Computed values

## BaMg2S3 [Immm, #71]
PBEsol results
lowest zone-center optical phonon frequency (negative if imaginary): 70.59 1/cm

## Rb2NiCl5 [I4mm, #107]
PET-OMat-S (machine-learned potential) results
lowest zone-center optical phonon frequency (negative if imaginary): 40.54 1/cm

## Sr3Co2O4Cl2 [I4/mmm, #139]
MACE-MPA-0 (machine-learned potential) results
lowest zone-center optical phonon frequency (negative if imaginary): 56.98 1/cm

## YZr5N6 [C2/m, #12]
PET-OMat-S (machine-learned potential) results
lowest zone-center optical phonon frequency (negative if imaginary): 136.4 1/cm

## Zr6CO2 [P-31m]
PBEsol results
lowest zone-center optical phonon frequency (negative if imaginary): 108.7 1/cm

## Co2NiAg [I4/mmm, #139]
PET-OMat-S (machine-learned potential) results
lowest zone-center optical phonon frequency (negative if imaginary): 126.1 1/cm

## RbSrCl3 [Pnma]
PBEsol results
lowest zone-center optical phonon frequency (negative if imaginary): 22.63 1/cm

## Au2AgZn [P4/mmm, #123]
PBEsol results
lowest zone-center optical phonon frequency (negative if imaginary): 66.76 1/cm

## Ca2Ni3CuSi2 [P3m1]
PBEsol results
lowest zone-center optical phonon frequency (negative if imaginary): 58.16 1/cm

## Fe4Pt4Ni [I4/mmm, #139]
MACE-MPA-0 (machine-learned potential) results
lowest zone-center optical phonon frequency (negative if imaginary): 73.58 1/cm

## Co5GaAl4 [P4/mmm, #123]
PET-OMat-S (machine-learned potential) results
lowest zone-center optical phonon frequency (negative if imaginary): 97.46 1/cm

## Au5Ga2Ge2 [C2/m, #12]
PBEsol results
lowest zone-center optical phonon frequency (negative if imaginary): 39.90 1/cm

## Ta10W [C2/m, #12]
EAM (force field) results
lowest zone-center optical phonon frequency (negative if imaginary): 85.79 1/cm

## Cd2Zn3S4Se [I-4m2, #119]
Stillinger-Weber (force field) results
lowest zone-center optical phonon frequency (negative if imaginary): 62.44 1/cm

## In2TeSe [R-3m]
PET-MAD-S 1.6 (machine-learned potential) results
lowest zone-center optical phonon frequency (negative if imaginary): 40.99 1/cm

## Na2TiNi2S4 [C2/m, #12]
r2SCAN results
lowest zone-center optical phonon frequency (negative if imaginary): 75.47 1/cm

## Sc5IrZn4 [P4/mmm, #123]
PBEsol results
lowest zone-center optical phonon frequency (negative if imaginary): 64.26 1/cm

## Zr3Ru2NiGa3 [P-62m, #189]
PET-OMat-S (machine-learned potential) results
lowest zone-center optical phonon frequency (negative if imaginary): 97.18 1/cm

## FeCo2Pt5Ni2 [P2/m, #10]
PET-OMat-S (machine-learned potential) results
lowest zone-center optical phonon frequency (negative if imaginary): 53.16 1/cm

## Ti3AuAl2 [P4/mmm, #123]
MACE-MPA-0 (machine-learned potential) results
lowest zone-center optical phonon frequency (negative if imaginary): 78.12 1/cm

## Hf2Rh6C [Fm-3m, #225]
PBEsol results
lowest zone-center optical phonon frequency (negative if imaginary): 97.72 1/cm

## YAuBi2 [P4/nmm, #129]
PBEsol results
lowest zone-center optical phonon frequency (negative if imaginary): 34.96 1/cm

## Mn3Fe3Co [R3m]
PET-OMat-S (machine-learned potential) results
remark: not the ground state
lowest zone-center optical phonon frequency (negative if imaginary): 65.72 1/cm

## Nb8Co [I4/mmm, #139]
PET-OMat-S (machine-learned potential) results
lowest zone-center optical phonon frequency (negative if imaginary): 103.8 1/cm